Simulation summary

Formula  Space group  System  Method  Remark  Conduction band minimum below the vacuum level [eV]
GaTe  No. 166  2D sheet, 2 layers thick  GAM  -  3.8
MgCd₂STe₂ (112̄0)  No. 156  6.6 Å thick film  r2SCAN meta-GGA  -  3.6
Bi2Sb4Se4Te5  Cm  sheet, 1 layer  r2SCAN+D3(BJ)  doubtful  4.4
NaScGe₂O₆ pyroxene (001)  -  10.7 Å thick film  r2SCAN meta-GGA  -  3.9
Hg₂ZnSe₃ (112̄0)  No. 156  4.2 Å thick film  r2SCAN meta-GGA  -  4.0
Al2PSb  I-42d  (110) surface, 4.1 Å film  DFT-LDA  -  4.0
Ag₂HgGeS₃Se (010)  No. 8  15.9 Å thick film  HSE06 hybrid DFT  -  4.9
VPt₃S₂Se₆  -  2D sheet  r2SCAN meta-GGA  -  5.1
Ga2SeS  -  sheet  DFT (PBEsol)  -  3.8
La₂CoAlO₆ (112̄0)  No. 148  5.4 Å thick film  HSE06 hybrid DFT  -  3.9
CuCdAlS₃ (010)  No. 8  7.6 Å thick film  r2SCAN meta-GGA  -  3.7
HfTiPt₂Se₈  -  niobium at the platinum position (site 1 of 2) in a sheet, substitution level 1/4  HISS  -  4.6
CsTlTeSe₂ (010)  No. 12  5.4 Å thick film  HSE06 hybrid DFT  -  2.3
Pb₃S₂Se (100)  No. 11  14.6 Å thick film  HSE06 hybrid DFT  -  3.8
RbMgCrBr₆ (112̄0)  No. 149  13.3 Å thick film  HISS  -  5.0
Rb₂PdO₂ (010)  No. 71  6.1 Å thick film  MS0  -  0.6